tetragonal ordered Mg0.5Zn0.5F2 (space group No. 113), +3% biaxial strain in the (001) plane, other dimensions held by PET-OMat-S (machine-learned potential) -> energy relative to the unstrained structure 11.85 meV per atom, ⟨σ_∥⟩ (tension positive) 4.876 GPa
SiC (space group P3m1), -1.2% biaxial strain in the (10-10) plane by EDIP (force field) -> energy relative to the unstrained structure 4.648 meV per atom, ⟨σ_∥⟩ (tension positive) -6.061 GPa
monoclinic ordered SnSe0.5Te0.5 (space group No. 8), +0.75% uniaxial strain along [001] by rSCAN -> energy relative to the unstrained structure 0.278 meV per atom, applied uniaxial stress (σ > 0 for tension) 0.399 GPa
rorisite (CaFCl) (space group No. 129), +3.6% biaxial strain in the (100) plane, other dimensions held by PET-MAD-S 1.6 (machine-learned potential) -> energy relative to the unstrained structure 14.49 meV per atom, ⟨σ_∥⟩ (tension positive) 3.421 GPa
Sr2HfSnO6 (space group I4/m), +2% uniaxial strain along [110] by WC -> energy relative to the unstrained structure 3.896 meV per atom, applied uniaxial stress (σ > 0 for tension) 4.571 GPa
hexagonal Mo3InTe3 (space group No. 176), +0.5% biaxial strain in the (11-20) plane by GGA-PBEsol -> energy relative to the unstrained structure 0.447 meV per atom, ⟨σ_∥⟩ (tension positive) 0.653 GPa
monoclinic SrC2N2S2 (space group No. 15), -0.8% uniaxial strain along [010] by GGA-PBE -> energy relative to the unstrained structure 0.094 meV per atom, applied uniaxial stress (σ > 0 for tension) -0.182 GPa
monoclinic tantalum diarsenide (TaAs2) (space group No. 12), +0.8% biaxial strain in the (010) plane by PET-OMAD-S+D3(BJ) (machine-learned potential) -> energy relative to the unstrained structure 1.989 meV per atom, ⟨σ_∥⟩ (tension positive) 2.325 GPa
tetragonal ThPt2Si2 (space group No. 129), -3% biaxial strain in the (001) plane, other dimensions held by CHGNet 0.3.0 (machine-learned potential) -> energy relative to the unstrained structure 36.72 meV per atom, ⟨σ_∥⟩ (tension positive) -11.35 GPa
rhombohedral Fe7O8 (space group No. 166), -4.5% uniaxial strain along [0001] by PET-OMat-S (machine-learned potential) (remark: doubtful) -> energy relative to the unstrained structure 9.241 meV per atom, applied uniaxial stress (σ > 0 for tension) -6.076 GPa
SrCu4As2 (space group R-3m), -1% biaxial strain in the (0001) plane by MACE-MPA-0 (machine-learned potential) -> energy relative to the unstrained structure 2.084 meV per atom, ⟨σ_∥⟩ (tension positive) -1.962 GPa
LuCuSn (space group P63mc), +1.6% biaxial strain in the (10-10) plane, other dimensions held by PET-OMAD-S (machine-learned potential) -> energy relative to the unstrained structure 5.387 meV per atom, ⟨σ_∥⟩ (tension positive) 2.591 GPa
monoclinic ordered Ge0.2Si0.8 (space group No. 12), +3% uniaxial strain along [010] by SevenNet-l3i5 (machine-learned potential) -> energy relative to the unstrained structure 6.885 meV per atom, applied uniaxial stress (σ > 0 for tension) 3.483 GPa
MnP-type nickel monosilicide, -1.2% uniaxial strain along [001] by GFN1-xTB (tight binding) (remark: doubtful: it relaxed to a cell whose proportions differ from the given one's by over 8%) -> energy relative to the unstrained structure 0.301 meV per atom, applied uniaxial stress (σ > 0 for tension) -0.866 GPa
trigonal Bi3Te2Se (space group No. 156), -2.4% biaxial strain in the (0001) plane, other dimensions held by PET-MAD-S 1.6+D3(BJ) (machine-learned potential) -> energy relative to the unstrained structure 10.69 meV per atom, ⟨σ_∥⟩ (tension positive) -2.265 GPa
tetragonal HfNbO4 (space group No. 141), +1.5% biaxial strain in the (100) plane by PET-OMAD-S (machine-learned potential) -> energy relative to the unstrained structure 8.299 meV per atom, ⟨σ_∥⟩ (tension positive) 8.437 GPa
cadmoselite (cadmium selenide), -1.6% biaxial strain in the (11-20) plane by PBE+D3(BJ) -> energy relative to the unstrained structure 2.755 meV per atom, ⟨σ_∥⟩ (tension positive) -0.927 GPa
trigonal InGaAlP3 (space group No. 156), +3% shear strain between [0001] and [11-20] by GFN1-xTB (tight binding) -> energy relative to the unstrained structure 1.864 meV per atom, shearing stress (τ) 0.862 GPa
rhombohedral ordered GaAs0.25Sb0.75 (space group No. 160), +3% biaxial strain in the (0001) plane by GGA-PBEsol -> energy relative to the unstrained structure 16.65 meV per atom, ⟨σ_∥⟩ (tension positive) 3.229 GPa
alpha-quartz germania, +2.4% biaxial strain in the (0001) plane by GGA-PBE -> energy relative to the unstrained structure 3.492 meV per atom, ⟨σ_∥⟩ (tension positive) 1.596 GPa
SiC3 (space group R3m), +1.5% biaxial strain in the (0001) plane by SevenNet-0 (machine-learned potential) -> energy relative to the unstrained structure 7.420 meV per atom, ⟨σ_∥⟩ (tension positive) 9.662 GPa
rhombohedral CoPd (space group No. 166), +0.75% uniaxial strain along [0001] by PET-OMat-S (machine-learned potential) -> energy relative to the unstrained structure 0.622 meV per atom, applied uniaxial stress (σ > 0 for tension) 1.963 GPa
ZnBi2Te4, two-dimensional crystal, +3.6% biaxial strain in its plane by LDA -> energy relative to the unstrained structure 17.45 meV per atom, average in-plane stress (tensile positive) 3.204 N/m
cubic zirconium monoarsenide (ZrAs) (space group No. 225), +1.5% biaxial strain in the (001) plane by GGA-PBEsol (remark: doubtful) -> energy relative to the unstrained structure 8.621 meV per atom